Calculated properties

Within r2SCAN+rVV10, BeAl2Sn2N4 in P21 is found to have a density of 5.12 g/cm3, a formation energy ΔE_cp relative to the most competing phases of 197 meV atom⁻¹ and a cohesive energy of 4.95 eV/atom.
Within r2SCAN, In3W2O10 in I222, #23 is found to have a density of 7.44 g/cm3 and a cohesive energy of 5.47 eV/atom.
BaMg2Te3 in Cmcm, #63 was studied in r2SCAN+rVV10, where its density equals 4.97 g/cm3, its formation energy ΔE_cp relative to the most competing phases equals 40 meV atom⁻¹ and its cohesive energy equals 3.58 eV/atom.
La2CuGaO6 in R32 was studied in r2SCAN+U, where its density equals 7.20 g/cm3 and its formation energy ΔE_cp relative to the most competing phases equals 20 meV atom⁻¹.
SnOS in Pca21 was studied in r2SCAN+rVV10, where its density equals 4.85 g/cm3, its formation energy ΔE_cp relative to the most competing phases equals 367 meV atom⁻¹ and its cohesive energy equals 4.00 eV/atom. When SnOS (phase not stated) is measured, the density is 5.31 g/cm³ (experimental, not X-ray).
Within r2SCAN+rVV10, Ga3Br5 in Pmmn, #59 is found to have a density of 4.10 g/cm3, a formation energy ΔE_cp relative to the most competing phases of 25 meV atom⁻¹ and a cohesive energy of 2.82 eV/atom.
Within r2SCAN, Al2IrO5 in Pnna, #52 is found to have a density of 7.13 g/cm3, a formation energy ΔE_cp relative to the most competing phases of 190 meV atom⁻¹ and a cohesive energy of 5.80 eV/atom.
Within r2SCAN+U, NaCo2O4 in P2_1/m, #11 is found to have a density of 4.49 g/cm3.
Within r2SCAN, MnAs in P4/nmm, #129 is found to have a density of 4.95 g/cm3, a formation energy ΔE_cp relative to the most competing phases of 269 meV atom⁻¹, a cohesive energy of 3.23 eV/atom and a N(E_F) of 0.19 per eV per atom. Experimentally, MnAs (P63/mmc) has a density of 6.3 g/cm³.
CdPo in P6_3mc, #186 was studied in r2SCAN, where its density equals 6.93 g/cm3, its formation energy ΔE_cp relative to the most competing phases equals -215 meV atom⁻¹, its cohesive energy equals 1.98 eV/atom and its N(E_F) equals 0.00 per eV per atom. Experimentally, CdPo (sphalerite, F-43m) has a density of 7.2 g/cm³.
Ba(IO3)2 in P-3, #147 was studied in r2SCAN, where its density equals 4.75 g/cm3, its formation energy ΔE_cp relative to the most competing phases equals 41 meV atom⁻¹ and its cohesive energy equals 3.50 eV/atom. When Ba(IO3)2 (C2/c) is measured, the density is 5.23 g/cm³ (293 K).
Ca2CuNiN2 in P4_2/mnm, #136 was studied in r2SCAN, where its density equals 4.28 g/cm3, its formation energy ΔE_cp relative to the most competing phases equals 24 meV atom⁻¹, its cohesive energy equals 4.40 eV/atom and its N(E_F) equals 0.29 per eV per atom.
Within r2SCAN, PbGe2O6 in P-31m is found to have a density of 7.67 g/cm3, a formation energy ΔE_cp relative to the most competing phases of 5 meV atom⁻¹ and a cohesive energy of 4.61 eV/atom.
Mn3Fe9O16 in Pm, #6 was studied in r2SCAN+U, where its density equals 4.96 g/cm3 and its formation energy ΔE_cp relative to the most competing phases equals 18 meV atom⁻¹.
ScNi4Al3 in R-3m, #166 was studied in r2SCAN, where its density equals 5.91 g/cm3, its formation energy ΔE_cp relative to the most competing phases equals 27 meV atom⁻¹, its cohesive energy equals 4.80 eV/atom and its N(E_F) equals 0.43 per eV per atom.
Cu2MgIn2S5 in Cm, #8 was studied in r2SCAN, where its density equals 4.18 g/cm3, its formation energy ΔE_cp relative to the most competing phases equals 23 meV atom⁻¹ and its cohesive energy equals 3.73 eV/atom.